Calculated properties

AlAuGaZr [No. 47] by r2SCAN → interband part of Im ε(ω) at a photon energy of 3 eV 17, interband part of Im ε(ω) at a photon energy of 5 eV 12
MgAg6Zn5 [Cmmm] by r2SCAN → interband part of Im ε(ω) at a photon energy of 3 eV 11, interband part of Im ε(ω) at a photon energy of 5 eV 2.9
Bi2Hf4PSb [No. 164] by r2SCAN → interband part of Im ε(ω) at a photon energy of 0.5 eV 58, interband part of Im ε(ω) at a photon energy of 0.75 eV 43, interband part of Im ε(ω) at a photon energy of 1 eV 32, interband part of Im ε(ω) at a photon energy of 1.25 eV 27, interband part of Im ε(ω) at a photon energy of 1.5 eV 24, interband part of Im ε(ω) at a photon energy of 2 eV 15
Ga4Ni [No. 229] by r2SCAN → interband part of Im ε(ω) at a photon energy of 0.5 eV 53, interband part of Im ε(ω) at a photon energy of 0.75 eV 41, interband part of Im ε(ω) at a photon energy of 1 eV 22, interband part of Im ε(ω) at a photon energy of 1.25 eV 17, interband part of Im ε(ω) at a photon energy of 1.5 eV 14, interband part of Im ε(ω) at a photon energy of 2 eV 20
GaInScY [No. 99] by r2SCAN → interband part of Im ε(ω) at a photon energy of 0.5 eV 20, interband part of Im ε(ω) at a photon energy of 0.75 eV 26, interband part of Im ε(ω) at a photon energy of 1 eV 39, interband part of Im ε(ω) at a photon energy of 1.25 eV 39, interband part of Im ε(ω) at a photon energy of 1.5 eV 29, interband part of Im ε(ω) at a photon energy of 2 eV 24
Au4CaZn2 [No. 139] by r2SCAN → interband part of Im ε(ω) at a photon energy of 0.5 eV 36, interband part of Im ε(ω) at a photon energy of 0.75 eV 35, interband part of Im ε(ω) at a photon energy of 1 eV 33, interband part of Im ε(ω) at a photon energy of 1.25 eV 28, interband part of Im ε(ω) at a photon energy of 1.5 eV 28, interband part of Im ε(ω) at a photon energy of 2 eV 21
PdSrZn2 [No. 63] by r2SCAN → interband part of Im ε(ω) at a photon energy of 3 eV 6.7, interband part of Im ε(ω) at a photon energy of 5 eV 2.8
Al9Ru2 [No. 14] by r2SCAN → interband part of Im ε(ω) at a photon energy of 0.5 eV 61, interband part of Im ε(ω) at a photon energy of 0.75 eV 34, interband part of Im ε(ω) at a photon energy of 1 eV 29, interband part of Im ε(ω) at a photon energy of 1.25 eV 24, interband part of Im ε(ω) at a photon energy of 1.5 eV 22, interband part of Im ε(ω) at a photon energy of 2 eV 21
Ta2Mo2C3 [C2/m] by r2SCAN → interband part of Im ε(ω) at a photon energy of 3 eV 18, interband part of Im ε(ω) at a photon energy of 5 eV 12
ScO [Fm-3m] by r2SCAN → interband part of Im ε(ω) at a photon energy of 0.5 eV 4.2, interband part of Im ε(ω) at a photon energy of 0.75 eV 3.6, interband part of Im ε(ω) at a photon energy of 1 eV 2.7, interband part of Im ε(ω) at a photon energy of 1.25 eV 2.1, interband part of Im ε(ω) at a photon energy of 1.5 eV 1.6, interband part of Im ε(ω) at a photon energy of 2 eV 1.1
Sr2AgAuBi2 [P-6m2] by r²SCAN+rVV10 → interband part of Im ε(ω) at a photon energy of 0.5 eV 6.4, interband part of Im ε(ω) at a photon energy of 0.75 eV 10, interband part of Im ε(ω) at a photon energy of 1 eV 9.8, interband part of Im ε(ω) at a photon energy of 1.25 eV 7.7, interband part of Im ε(ω) at a photon energy of 1.5 eV 7.2, interband part of Im ε(ω) at a photon energy of 2 eV 27
B2GeRh5Sc2 [No. 127] by r2SCAN → interband part of Im ε(ω) at a photon energy of 0.5 eV 53, interband part of Im ε(ω) at a photon energy of 0.75 eV 44, interband part of Im ε(ω) at a photon energy of 1 eV 29, interband part of Im ε(ω) at a photon energy of 1.25 eV 22, interband part of Im ε(ω) at a photon energy of 1.5 eV 21, interband part of Im ε(ω) at a photon energy of 2 eV 18
Ti5Co2 [C2/c] by r2SCAN → interband part of Im ε(ω) at a photon energy of 3 eV 24, interband part of Im ε(ω) at a photon energy of 5 eV 8.3
Ga6ScY [No. 123] by r2SCAN → interband part of Im ε(ω) at a photon energy of 3 eV 13, interband part of Im ε(ω) at a photon energy of 5 eV 8.2
FeGe2Zr2 [No. 127] by r2SCAN → interband part of Im ε(ω) at a photon energy of 0.5 eV 58, interband part of Im ε(ω) at a photon energy of 0.75 eV 41, interband part of Im ε(ω) at a photon energy of 1 eV 28, interband part of Im ε(ω) at a photon energy of 1.25 eV 26, interband part of Im ε(ω) at a photon energy of 1.5 eV 22, interband part of Im ε(ω) at a photon energy of 2 eV 16
FePt6Rh [No. 123] by r2SCAN → interband part of Im ε(ω) at a photon energy of 3 eV 14, interband part of Im ε(ω) at a photon energy of 5 eV 5.1